Simulation summary

Compound & Space group & Method & Result \\
\hline
C$_{11}$H$_{11}$Br$_{2}$NO$_{5}$ & No. 2 & HSE06 & theoretical least direct gap 3.10 eV; theoretical band gap with spin-orbit coupling 3.01 eV \\
Rb2LiTiCl6 & C2/m & HSE06 & theoretical least direct gap 2.79 eV \\
Tl$_{3}$AgTe$_{2}$ & No. 14 & HSE06 & theoretical least direct gap 1.14 eV; theoretical band gap with spin-orbit coupling 0.71 eV; theoretical least direct gap with spin-orbit coupling 0.84 eV \\
Cs$_{2}$Pt$_{3}$Se$_{4}$ & No. 69 & HSE06 & theoretical least direct gap 2.31 eV; theoretical band gap with spin-orbit coupling 2.14 eV; theoretical least direct gap with spin-orbit coupling 2.29 eV \\
CaMnSe$_{2}$ & No. 164 & r²SCAN & theoretical least direct gap 2.00 eV \\
K2PdI4 & I4/mmm & HSE06 & theoretical least direct gap 2.05 eV; theoretical band gap with spin-orbit coupling 1.63 eV; theoretical least direct gap with spin-orbit coupling 1.96 eV \\
C$_{10}$H$_{20}$N$_{6}$NiO$_{8}$S$_{2}$ & No. 2 & HSE06 & theoretical least direct gap 3.76 eV; theoretical band gap with spin-orbit coupling 3.72 eV \\
K$_{2}$Co(SeO$_{4}$)$_{2}$·6H$_{2}$O Tutton's salt & - & HSE06 & theoretical least direct gap 4.68 eV \\
silicon ditelluride (SiTe$_{2}$) & No. 14 & HSE06 & theoretical least direct gap 1.70 eV; theoretical band gap with spin-orbit coupling 1.24 eV; theoretical least direct gap with spin-orbit coupling 1.70 eV \\
PbCo$_{2}$F$_{8}$ & No. 121 & HSE06 & theoretical least direct gap 3.11 eV; theoretical band gap with spin-orbit coupling 2.92 eV \\
NaReF$_{8}$ & No. 129 & HSE06 & theoretical least direct gap 3.60 eV; theoretical band gap with spin-orbit coupling 3.55 eV; theoretical least direct gap with spin-orbit coupling 3.59 eV \\
CsRbAl$_{2}$As$_{2}$O$_{7}$ & No. 44 & HSE06 & theoretical least direct gap 5.05 eV; theoretical band gap with spin-orbit coupling 4.92 eV \\
CaAsO$_{3}$ & No. 2 & HSE06 & theoretical least direct gap 5.56 eV; theoretical band gap with spin-orbit coupling 5.36 eV \\
V3SBr7 & Cm & r²SCAN+U+rVV10 & theoretical least direct gap 0.99 eV \\
AgHgGaBr$_{4}$ & No. 82 & HSE06 & theoretical least direct gap 2.87 eV; theoretical band gap with spin-orbit coupling 2.31 eV; theoretical least direct gap with spin-orbit coupling 2.81 eV \\
Lu(ClO$_{4}$)$_{3}$·3H$_{2}$O & No. 2 & HSE06 & theoretical least direct gap 7.92 eV; theoretical band gap with spin-orbit coupling 7.89 eV \\